Q: What does r2SCAN+rVV10 give for CF2 adsorbed on H-terminated Ge(111), with one H on each top Ge atom (coverage 0.80 per nm², reacted: CHF2 (with H from the surface, on Ge)) (remark: not checked against measurements; other products may be lower)?
A: The E_ads for reactive adsorption from the gas phase (negative if exothermic) is -2.71 eV.

Q: What does TASK on r2SCAN geometries give for bulk Si (Fd-3m) containing O_Si defects at a site fraction of 0.781% (3.9×10²⁰ cm⁻³) (periodically arranged neutral dopants, cell fixed to the undoped r2SCAN one, site point group mm2, spin-orbit interaction omitted) (remark: not checked against measurements)?
A: The doping-induced shift of the lowest sublevel of the split valence band edge is -0.076 eV, the spectral weight of the lowest sublevel of the split valence band edge is 58 %, the shift caused by doping in the second lowest of the levels split from the top of the valence band is 0.018 eV and the spectral weight w of the second-lowest-lying state split from the VB edge is 32 %.

Task: estimate the DD-r2SCAN result for a complex of substitutional tantalum on the hafnium site and substitutional barium on the hafnium site in baddeleyite-type HfO2 (total magnetic moment 1 μB for q = -2 and 2 μB for q = -3) (remark: the spin is unsure; the pair isn't bound at some charges; such barriers missed their lab check, and real ones can be far lower).
Answer: classical barrier for electron capture at charge state -2 (configuration-coordinate diagram) 0.03 eV and activation barrier for capture of an electron at charge -2, Marcus model 0.03 eV

Task: estimate the HSE06//r2SCAN+rVV10 result for the reaction HCl(g) → HCl(surface, split or whole) on hydroxylated (001)-oriented monoclinic ZrO2 with 7.5 bridging OH nm⁻², plus 1.9 adsorbed HCl nm⁻² (simulation cell with a 1.07 nm² cross-section parallel to the surface) (remark: not checked against measurements).
Answer: mean reaction energy between zero coverage and this coverage -1.27 eV and mean ΔE_rxn from 0.9 nm⁻² up to this coverage -1.35 eV

Q: What does r2SCAN+rVV10//rev-vdW-DF2 give for the reaction Zr(MeCp)* + H* → Zr* + MeCpH* on Si-terminated ZrSi2(021) (axes c < a < b) (MeCpH: 1-methylcyclopentadiene) (remark: this method puts whole depositions too far uphill)?
A: The reaction energy relative to isolated adsorbed species, without coadsorbate interactions is 2.02 eV.

Task: estimate the DFT-r2SCAN result for a complex of the hydrogen interstitial and a vacant oxygen site in alpha-BeO (q = -3, point group C1).
Answer: d_min(H–Be) at the defect (104-atom host supercell, 1 k-point) 1.356 Å and total spin moment m_spin 0 μ_B

Q: What does r2SCAN+rVV10//rev-vdW-DF2 give for the splitting of surface-bound SiH3N(CH3)2 into surface-bound SiH2N(CH3)2 and H on the Ni/Si-terminated (111) face of NiSi already carrying 7.8 adsorbed nickel atoms per square nanometer (1.16 nm² of surface per periodic cell) (remark: the same calculation in rev-vdW-DF2 missed its lab check on clean surfaces' barriers)?
A: The apparent activation energy relative to the gas-phase reactant is -2.80 eV.

Q: What does DFT-PBEsol give for rock-salt CaO with 2 Ba for Ca in 16 formula units (one quasi-random cell, stress-free, space group Fmmm, pseudocubic axes a ≤ b ≤ c) (remark: the same calculation in PBEsol on the r2SCAN+rVV10 structure missed its lab check)?
A: The optical dielectric constant along the a axis is 3.96, the high-frequency dielectric constant along b is 3.96 and the c-axis electronic dielectric constant is 3.96.

Q: What does rev-vdW-DF2 give for the cleavage of CH3OH* into CH2OH* and H* on the (0001) face of ruthenium predosed with 1.9 chd per square nanometre (1.59 nm² cell, chd: 1,3-cyclohexadiene) (remark: this method missed its lab check on clean surfaces' barriers)?
A: The transition-state energy relative to the adsorbed reactant is 0.82 eV and the reverse activation energy relative to the separately adsorbed products is 0.96 eV.

Q: What does r2SCAN+rVV10 give for a free-standing (0001) film of 6 cation layers cut from hexagonal (P-3m1) La2O3 (indexed on a 3.9 × 3.9 × 6.1 Å cell, 2×2 cell, bare, doped with 2 N for O and 1 O vacancy per 53 Å² cell, dopants in the outermost cation layer) (remark: this method missed its lab check)?
A: The segregation energy relative to dopants at the film center (negative when segregation is favored) is -0.242 eV per N.

Q: What does rev-vdW-DF2 give for AlCpCl2 adsorbed on Al/Cu-terminated θ-CuAl2(101)?
A: The nearest surface Cu distance from adsorbate Al is 2.34 Å, the shortest aluminum-aluminum bond from adsorbate to surface is 2.94 Å, the nearest surface Al distance from adsorbate C is 2.31 Å, the nearest surface Al distance from adsorbate Cl is 2.48 Å, the longest carbon-carbon bond length in the adsorbate is 1.45 Å and the adsorbate Al–C bond length is 2.14 Å.

Task: estimate the PBEsol on HSE06 geometries result for a complex of a vacant carbon site and substitutional scandium on the silicon site in 4H-SiC in P6_3mc, #186 (4H polytype, charge 0, spin 1/2, on the hexagonal site of C and the quasi-cubic site of Si, about Cs symmetry, nucleus: Sc with 4 C at 2.13 to 2.91 Å, part of the defect, 2.84 Å from the atom with the most spin) (remark: transition-metal guests' couplings missed their lab check).
Answer: isotropic component of the ⁴⁵Sc hyperfine interaction 6.42 MHz and anisotropic hyperfine constant b of ⁴⁵Sc (A∥ = a + 2b) 12.4 MHz